Q: What does r²SCAN give for a (0001) slab of Ca<sub>2</sub>Bi<sub>2</sub>Se<sub>5</sub> [P-3m1]?
A: The ionization potential is 6.3 eV.

Q: What does r²SCAN give for a (010) slab of Ba<sub>2</sub>Nb<sub>2</sub>O<sub>7</sub> [Cmc2<sub>1</sub>]?
A: The ionization potential is 7.0 eV.

Q: What does r²SCAN give for a (001) slab of brannerite-type MgV<sub>2</sub>O<sub>6</sub>?
A: The ionization potential is 7.4 eV.

Task: estimate the r²SCAN result for a (100) slab of LiGeBO<sub>4</sub> [I-4].
Answer: ionization potential 7.7 eV